First-principles data

SevenNet-0 (machine-learned potential) run on La2AsN in P4/mmm, tetragonal finished: E_f = -1.16 eV atom⁻¹
LDA run on C16H11IO in P1, triclinic (remark: doubtful: it includes the strain energy of another functional's geometry) finished: E_f = 0.01 eV atom⁻¹
r2SCAN+SOC run on CuBiTe in C2/c (remark: doubtful: it includes the strain energy of another functional's geometry) finished: E_f = 0.01 eV atom⁻¹
SevenNet-l3i5 (machine-learned potential) run on UAgSi in P63/mmc, hexagonal finished: E_f = -0.03 eV atom⁻¹
revTPSS run on Ba2Al3GaO8 in P3, trigonal (remark: doubtful: it includes the strain energy of another functional's geometry) finished: E_f = -2.86 eV atom⁻¹
LDA run on C14H12N2Se4 in P-1, triclinic (remark: doubtful: it includes the strain energy of another functional's geometry) finished: E_f = 0.02 eV atom⁻¹
PET-OMAD-S (machine-learned potential) run on Hg6SSe2Te3 in Pmm2, orthorhombic finished: E_f = -0.15 eV atom⁻¹
HSE06 run on Mg2GdAg in I4/mmm, tetragonal finished: E_f = -0.08 eV atom⁻¹
HSE06 run on HfVNb2N2 in Amm2, orthorhombic finished: E_f = -0.96 eV atom⁻¹
PET-OMat-S (machine-learned potential) run on Sn3PtS6Se2 in P3m1, trigonal (remark: doubtful: it includes the strain energy of another functional's geometry) finished: E_f = -0.36 eV atom⁻¹
SCAN run on HfPtGe in Pnma finished: E_f = -1.09 eV atom⁻¹
WC run on Y5CN4 in I4/m, tetragonal (remark: doubtful: it includes the strain energy of another functional's geometry) finished: E_f = -1.69 eV atom⁻¹
LAK run on HgN4H8Cl2 in C2/m, monoclinic (remark: doubtful: it includes the strain energy of another functional's geometry) finished: E_f = -0.32 eV atom⁻¹
RPA@r2SCAN run on Mo2Cr3 in I4/mmm, tetragonal finished: E_f = 0.07 eV atom⁻¹
HSE06 run on H4MnAs3NS6 in R3, rhombohedral finished: E_f = -0.40 eV atom⁻¹
MS2 run on SnV2S5Te in P3m1, trigonal (remark: doubtful: it includes the strain energy of another functional's geometry) finished: E_f = -0.54 eV atom⁻¹
PBEsol run on V2Pd in Cmmm, orthorhombic finished: E_f = -0.08 eV atom⁻¹
r2SCAN run on Cd2Al in Immm, orthorhombic finished: E_f = 0.14 eV atom⁻¹
MACE-MPA-0 (machine-learned potential) run on Ni7GeSi6 in P4/mmm, tetragonal finished: E_f = -0.27 eV atom⁻¹
SevenNet-l3i5 (machine-learned potential) run on ScInS2 in R3m finished: E_f = -1.30 eV atom⁻¹
OFR2 run on Sc5Ag4Sn in P4/mmm finished: E_f = -0.34 eV atom⁻¹
r2SCAN run on Ti2Cu3Ru in Cmmm, orthorhombic finished: E_f = -0.17 eV atom⁻¹
TM run on Mg2Ni2Ga3 in C2/m (remark: doubtful: it includes the strain energy of another functional's geometry) finished: E_f = -0.37 eV atom⁻¹
r2SCAN run on MgCoO2 in P4/mmm, tetragonal (remark: not the ground state) finished: E_f = -2.03 eV atom⁻¹
RPA@r2SCAN run on ScAlSi2 in P-3m1, trigonal (remark: doubtful: it includes the strain energy of another functional's geometry) finished: E_f = -0.30 eV atom⁻¹
WC run on WRuCoSi3 in Pmm2, orthorhombic (remark: doubtful: it includes the strain energy of another functional's geometry) finished: E_f = -0.28 eV atom⁻¹
BEEF-vdW run on Yb2Co3NiSi4 in C222, orthorhombic (remark: doubtful: it includes the strain energy of another functional's geometry) finished: E_f = -0.63 eV atom⁻¹
r2SCAN run on Hf5WZn2 in I4/mmm, tetragonal finished: E_f = -0.04 eV atom⁻¹
MACE-MPA-0 (machine-learned potential) run on HfTa3Zr4 in Cmmm, orthorhombic finished: E_f = 0.16 eV atom⁻¹
r2SCAN run on MgHg2ZnSe4 in R3m, rhombohedral finished: E_f = -0.67 eV atom⁻¹
MACE-MPA-0 (machine-learned potential) run on MnCo3Al2Ga2 in P4/mmm, tetragonal, ordered P4/mmm structure with 25% unlike-atom pairs finished: E_f = -0.39 eV atom⁻¹
r2SCAN run on Ga4NAs2Sb in R3m, rhombohedral finished: E_f = -0.14 eV atom⁻¹